[rev-vdW-DF2] cyclo[C(O)CH2CH2CHCHCH2CH2CH] adsorbed on Cu(111): shortest adsorbate-to-substrate O–Cu bond distance = 2.01 Å, shortest adsorbate-to-substrate C–Cu bond distance = 2.15 Å, d(O–C) in the adsorbate = 1.28 Å, d_max(C-C) within the adsorbate = 1.53 Å